First-principles data

zinc-blende GeSi, vanadium dopant on a Si site by DD-RSH-CAM => distance between V and its nearest neighbor Ge in the -1 charge state 2.45 angstrom, displacement of V from the lattice site in charge state -1 0.13 angstrom